DFT results

| crystal | symmetry | functional | remark | energy relative to the Pmn21 order [meV/atom] |
|---|---|---|---|---|
| Li₂SOH₂ | Pm, No. 6 | AM05 | doubtful: it includes the strain energy of another functional's geometry | 24.30 |
| SnSSe | Pmc2₁, No. 26 | MACE-MPA-0+D3(BJ) (machine-learned potential) | - | 0.424 |
| ordered CdS₀.₇₅Se₀.₂₅ | Pmc2₁, No. 26 | r²SCAN | - | 0.262 |
| Pb3SnS4 | Pmma | WC | doubtful: it includes the strain energy of another functional's geometry | -2.302 |